Computed values

[r2SCAN with independent particles and HSE06's gap, at long wavelengths] galena (PbS), gap: HSE06, wavelength: 248, thickness: 500: independent-particle refractive index in the long-wavelength limit = 3.64, independent-particle birefringence Δn in the long-wavelength limit = 0.000 [experiment: refractive index 4.3 (galena, at 589 nm)]
[r2SCAN+rVV10 with independent particles and G0W0's gap, at long wavelengths] CdZnGe₂P₄ (space group I4̄), gap: G0W0, wavelength: 589, thickness: 500: independent-particle refractive index in the long-wavelength limit = 3.17, independent-particle birefringence Δn in the long-wavelength limit = 0.024
[r2SCAN with independent particles and HSE06's gap, at long wavelengths] Ba₂YInTe₅ (space group Cmc2₁), gap: HSE06, wavelength: 750, thickness: 500: independent-particle refractive index in the long-wavelength limit = 2.70, independent-particle birefringence Δn in the long-wavelength limit = 0.120
[r2SCAN with independent particles and HSE06's gap, at long wavelengths] La2I3Cl3 (space group P-6), gap: HSE06, wavelength: 589, thickness: 500: independent-particle refractive index in the long-wavelength limit = 2.10, independent-particle birefringence Δn in the long-wavelength limit = 0.025